Calculated properties

We ran r²SCAN on Tc3Pt on amorphous HfO2 (remark: a learned potential made the glass) and found that its work function of the parted electrode is 4.416 eV and its unrelaxed work of separation is 2.538 J/m².
When a monoclinic LuNbO4 (010)/orthorhombic BiVO4 (010) stack is calculated with r²SCAN+rVV10, the work of separation is 1.59 J/m², the shortest distance across is 2.38 Å and the interface dipole is 0.20 eV.
When amorphous Sc0.6Tm0.4O1.09N0.27 on GaN is calculated with r²SCAN with hybrid band edges (remark: a learned potential made the glass; this method failed a lab check: barrier for electrons; 4f levels left out), the electron barrier is 1.417 eV.
When a rhombohedral As (0001)/rhombohedral YI3 (0001) stack is calculated with r²SCAN+rVV10 (remark: this method failed a lab check: work of separation), the work of separation is 0.20 J/m².